According to PBE, Y2GeSiO7 (Cm) (+1% biaxial strain in the (010) plane) has a maximum first-shell Ge–neighbour separation r_max of 1.775 angstrom and a strain along the (010) plane normal of -1.075 %.
According to PBEsol, Si3CGe2 (Cm) (+1% biaxial strain in the (010) plane) has a maximum first-shell Ge–neighbour separation r_max of 2.507 angstrom and a strain along the (010) plane normal of -0.879 %.